First-principles data

gas-phase dissociation AgCl(PMe3) → Ag(PMe3) + Cl by B2GP-PLYP-D3(BJ)//ωB97X-D3(BJ) (remark: not checked against measurements) => BDE at 0 K 4.54 eV